Simulation summary

harmonic transition-state theory on RPBE//rev-vdW-DF2 gives removal of the CH3NC(CH2)NCH3 ligand from adsorbed Ru(CH3NC(CH2)NCH3) on Ru(10-11) to form Ru* + CH3NC(CH2)NCH3* a log10 k_fwd (s⁻¹) at 200 °C of 3.9, a log10 k_fwd (s⁻¹) at 300 °C of 5.5, a log10 k_fwd (s⁻¹) at 400 °C of 6.6 and a log10 of the reverse rate coefficient in s⁻¹ per surface site at 300 °C, for unit coverages of the reacting species of 4.6. harmonic transition-state theory on rev-vdW-DF2 gives Al(CH3CH(CH2)CH3)(Me-amd)_ad → Al(Me-amd)_ad + CH3CH(CH2)CH3_ad on an Al3Sc(111) slab with a mixed Al/Sc top layer (Me-amd: N,N'-dimethylacetamidinate) (remark: this method missed its lab check on barriers) a log10 k_fwd (s⁻¹) at 200 °C of 1.5, a log10 k_fwd (s⁻¹) at 300 °C of 3.8, a log10 k_fwd (s⁻¹) at 400 °C of 5.4 and a log10 of the reverse rate coefficient in s⁻¹ per surface site at 300 °C, for unit coverages of the reacting species of 8.7.